compound & space group & case & functional & remark & result \\
\hline
H-free a-SiO_xC_y with 9 at.% C (cell composition Si$_{42}$C$_{10}$O$_{64}$) & - & reaction Si-C + NH3 → Si-NH2 + H-C of one molecule with one Si-C bond, scission of one typical 1.97 Å bond, first shell of attacked Si: 3 O + 1 C, of departing C: 4 Si, Si–C–Si angles involving this bond 100°, 110° and 111° & rev-vdW-DF2 on r2SCAN+rVV10 geometries & barely checked against measurements; the glass is a bond-switching model; other bonds change too; probably about 0.2 eV too low, to judge by coupled cluster on molecules; includes the molecule's move from another atom, where it may react more easily & ΔE‡ relative to the molecule's lowest minimum beside the bond 2.00 eV \\
SiC & P63mc & Si vacancy at the Si core of the Frank partial of vacancy type, 4H polytype, Burgers vector 1/4[0001], line along ⟨11-20⟩, fault plane (0001), lowest core structure found, one defect per 12.3 Å of line & HSE06 on r2SCAN geometries & not checked against measurements; a neighbour fills the vacancy at the core or in the bulk & equilibrium charge state q at the dislocation core for E$_{F}$ = E$_{VBM}$ + E$_{g}$/2 1 e; stable q (bulk site, E$_{F}$ − E$_{V}$ = E$_{g}$/2) 1 e; Fermi level above the bulk VBM at which the defect at the core changes between charge states +2 and +1 1.19 eV; Fermi level above the bulk VBM at which the defect at the core changes between charge states +1 and 0 1.71 eV; Fermi level above the bulk VBM at which the defect at the core changes between charge states 0 and -2 2.15 eV; (+2/+1) transition level above the bulk valence band maximum for the defect in bulk material 1.32 eV \\
RhCl(CO)$_{2}$ adsorbed on the Rh (111) facet & - & - & detailed balance with unit sticking on rev-vdW-DF2 & this method missed its lab check on binding energies & log10(k$_{des}$/s⁻¹) at 200 °C -19.3; log10(k$_{des}$/s⁻¹) at 300 °C -12.8; log10(k$_{des}$/s⁻¹) at 400 °C -8.3 \\
the gas-phase reaction AlH2(MeCp) → AlH + MeCpH & - & MeCpH: 1-methylcyclopentadiene & ωB97M(2)//PBE0-D3(BJ) & not checked against measurements & 298 K enthalpy of reaction 200.5 kJ/mol \\
one Pd atom adsorbed on 4% biaxially tensile-strained free-standing pristine monolayer 1H-MoS$_{2}$ & - & in its adsorbed configuration & r2SCAN+rVV10 & - & net Bader charge of Pd 0.22 e; Hirshfeld magnetic moment of Pd 0.00 μ_B; total spin magnetic moment 0 μ_B; shortest Pd–S distance d$_{min}$ 2.34 Å; shortest Pd–Mo distance d$_{min}$ 2.72 Å \\
gaseous Ru(O2CH)2⁺ & - & quartet, cation of: bis(formato)ruthenium & ωB97X-D3(BJ) & - & zero-point energy E$_{ZP}$ 1.310 eV \\
gas-phase reaction SiHCl3 + NH3 → SiCl3(NH2) + H2 & - & - & r2SCAN-D4//PBE0-D3(BJ) & - & molar enthalpy of reaction, Δ_rH_m, at 298 K -62.3 kJ/mol \\
β-Si$_{3}$N$_{4}$ & - & $\mathrm{Ge_{Si}}$ defect, lowest-energy structure taken separately for each charge & HSE06 & not checked against measurements & relaxation volume ΔV$_{rel}$ of the 0 charge state 4.1 Å3; formation energy sensitivity to equibiaxial tensile strain in the (001) plane for the defect with charge 0, ∂E$_{form}$/∂ε -100 meV/%; rate of change of the formation energy with uniaxial-stress tensile strain along [100], q = 0, lowest value over orientations -33 meV/%; strain sensitivity of the defect formation energy under [100] uniaxial tensile stress, signed maximum over orientations (q = 0) -23 meV/% \\
α-cristobalite SiO$_{2}$(101) surface with 4.9 single silanol groups per nm² & - & C atom (in C2H6InO3; bonded to 3 H and O) of the adsorbed product of the step O-InMe2* + O3 → O-InMe(OOOMe)* (earlier: InMe3 binds at O-H and loses Me as CH4), coverage = 0.61/nm2 & r2SCAN ΔSCF on r2SCAN+rVV10 geometries & not checked against measurements; the product may have lower forms & E$_{B}$(C 1s) − E$_{B}$(C 1s, C bonded to 3 H and In in gas-phase InMe3) 2.72 eV; initial-state part of the C 1s shift (relative to C bonded to 3 H and In in gaseous InMe3) 2.58 eV; final-state (screening) part of the C 1s shift (relative to C bonded to 3 H and In in gaseous InMe3) 0.14 eV \\
Ta:HfO$_{2}$, monoclinic P21/c, with Ta on 12.5% and compensating vacancies on 3.12% of the cation sites & - & unstressed, disorder represented by a single Hf$_{27}$Ta$_{4}$O$_{64}$ quasirandom cell & r²SCAN & not checked against measurements & smallest pseudocubic lattice constant 5.098 Å; intermediate pseudocubic lattice constant 5.170 Å; largest pseudocubic lattice parameter 5.274 Å \\
bare (111)-oriented iridium surface & - & Si atom (in C2H6ClSi; bonded to 2 C and Cl, and to Ir of the surface) of reacted SiMe2Cl2 (split into C2H6ClSi (on Ir) and Cl (on Ir)), coverage = 0.98/nm2 & RPBE ΔSCF on r2SCAN+rVV10 geometries & its lab check passed, but had no case like this; other products may be lower & Si 2p3/2 binding energy (referenced to the Fermi level, calibrated to one measured line) 100.02 eV \\
antipolar o-ZrO$_{2}$ (Pbca) doped with 3.12 cat.% Al and with F on 1.56% of the anion sites & - & unstressed, disorder represented by a single Zr$_{31}$AlO$_{63}$F quasirandom cell & LDA & not checked against measurements & smallest pseudocubic lattice constant 4.979 Å; intermediate pseudocubic lattice constant 5.025 Å; largest pseudocubic lattice parameter 5.202 Å \\